Calculated properties

Calculations on the (F_N + Zn_Ga) complex in GaN (charge 0, spin 1/2, about C1 symmetry, nucleus: Ga with 4 N at 1.94 to 1.95 Å, 3.15 Å from the atom with the most spin) with HSE06 (remark: this charge is never the stable one) yield a ⁶⁹Ga quadrupolar coupling constant C_Q of 2.41 MHz, an asymmetry parameter η of 0.49, a spin-up minus spin-down electron count in the atom's Voronoi cell of 0.009 electrons, an atomic s spin population ρ_s (PAW sphere) of 0.004 electrons, a spin-up minus spin-down p occupation in the atom's PAW sphere of 0.004 electrons and a d-orbital spin population in the atom's PAW sphere of 0.002 electrons.

Calculations on the (Li_Ga + Sn_Ga) complex in β-Ga2O3 (space group C2/m, monoclinic) (charge 0, spin 1/2, on the Ga site with 6 O at a mean 2.00 Å and the Ga site with 6 O at a mean 2.00 Å, about C1 symmetry, nucleus: Ga with 6 O at 1.93 to 2.05 Å, 2.05 Å from the atom with the most spin) with DD-PBE0 on HSE06 geometries yield a ⁶⁹Ga quadrupolar coupling constant C_Q of 20.0 MHz and a spin-up minus spin-down electron count in the atom's Voronoi cell of -0.006 electrons.